| Compound | Space group | System | Functional | Remark | Result |
|---|---|---|---|---|---|
| 4H-SiC | P63mc | Mg on Si's site next to interstitial H, 4H polytype, charge +1, spin 1, on the quasi-cubic site of Si, about Cs symmetry, nucleus: C with 3 Si at 1.85 to 1.86 Å and 1 Mg at 2.16 Å, 3.39 Å from the atom with the most spin | DFT-HSE06 | - | smallest-magnitude principal value of the ¹³C hyperfine tensor 2.24 MHz; middle principal component of the carbon-13 HFC tensor (ordered by magnitude) 3.52 MHz; principal ¹³C hyperfine coupling constant of largest magnitude 54.2 MHz; core polarisation term of the ¹³C isotropic HFCC -20.2 MHz |
| the reaction TiI* → Ti* + I* on Si/Ti-terminated Ti5Si3(0001) | - | - | harmonic transition-state theory on rev-vdW-DF2 | this method missed its lab check on barriers; the saddle has no imaginary mode on a rigid slab | log10(kf/s⁻¹) at 200 °C 11.2; log10(kf/s⁻¹) at 300 °C 11.4; log10(kf/s⁻¹) at 400 °C 11.5 |
| wurtzite GaN co-doped with Ca (16.7% of cation sites) and Nb (8.33% of cation sites) | - | stress-free, one quasi-random Ga36Ca8Nb4N48 cell, single domain | DFT (LDA) | not checked against measurements | piezoelectric coefficient e33 1.19 C/m²; piezoelectric coefficient e31 -0.46 C/m²; piezoelectric coefficient e15 -0.33 C/m²; piezoelectric modulus e31,f of a laterally clamped film -0.99 C/m² |
| cyclo[C(CHCH3)CHCHCHCH] adsorbed on RuSi(110) (CsCl structure) with mixed Ru/Si termination | - | - | rev-vdW-DF2 | this method missed its lab check | chemisorption or physisorption energy (negative if bound) -1.72 eV; formation energy relative to CH4(g) and H2(g) 6.56 eV |
| oxidation by the HO2⁻ anion in water of the Ge-Si bond in a Ge(OSiH3)3-SiH3 cluster representing SiGe with a native oxide layer | - | 3 further explicit waters, etchant at 1 mol/L, an alternative to the lowest path found, multistep oxidation | ωB97M-V/C-PCM//B3LYP-D4 | this method missed its lab check; rough, as a constrained structure stands in for a saddle; the vibrations don't confirm a saddle; ωB97M-V's barriers for Ge and SiGe are far above those from measured etch rates | largest free energy barrier at 25 °C measured from the reactants or any preceding minimum 78.4 kJ mol⁻¹ |
| free-standing (101)-cut membrane of rutile-structured SnO2 (P42/mnm) comprising 6 cationic layers | - | with 3 HF taken up on each face per 27 Å² cell | r2SCAN+rVV10 | the same calculation in HSE06 missed its lab check; some molecules are loosely bound and turn easily; sensitive to the arrangement of H; the k-mesh can miss a band edge | ionization energy from the bulk VBM averaged over both surfaces 8.85 eV |
| w-GaN with a 180° domain wall on (21-30) | - | an IDB* with a kink every 2½ cells, whose step moves those kinks, at -4% biaxial strain across the polar axis | r2SCAN+rVV10 | not checked against measurements | domain wall energy density 488.9 mJ/m²; areal energy barrier for rigid domain-wall motion by one step 297.4 mJ/m²; activationless field for motion of the whole domain wall at 0 K 33 MV/cm; polarization jump across the domain wall 304.4 μC/cm2 |
| electron-impact ion-pair formation from gas-phase TaH2 giving TaH⁺ and H⁻ | - | - | PBE0-D3(BJ)//ωB97X-D3(BJ) | not checked against measurements; a ground state's spin is unsure | thermodynamic threshold energy at 0 K 9.47 eV |